cubic Ir3Si7 (Im-3m, cubic), (1 1 1) facet, top layer half a layer of Si, then Ir3Si3, from the bulk band edges by HSE → conduction band minimum below the vacuum level 4.10 eV